First-principles data

Compound, Case, Theory, "H–Ge distance for the bond formed in the reaction, in the product [Å]", "N–Ge distance for the bond formed in the reaction, in the product [Å]"
"bare Ge(100)-p(2×2), buckled-dimer reconstruction", "reaction N2H4 → NHNH2* + H* (dissociative adsorption), surface supercell of 1.28 nm²", r2SCAN+rVV10, 1.54, 1.87